Simulation summary

- O vacancy near the Al2O3/Ga-terminated GaAs(001) interface, 5.9 Å into the amorphous Al2O3 from interface 2, the lower cation-terminated (001) face of GaAs against Al2O3, at a site bonded to 3 Al: HISS (remark: one site in one model; one charge is only metastable; includes a wider rearrangement of the stack; a lower structure may be missing; the same calculation in HSE06 missed its lab check) Fermi level position above the GaAs VBM where the stable charge state changes between +2 and 0 1.89 eV